Computed values

- BaRaZrSnO6 (space group F-43m): LAK enthalpy of mixing ΔH_mix from the Fm3̄m end members Ra₂ZrSnO₆ and Ba₂ZrSnO₆ 1.792 meV atom⁻¹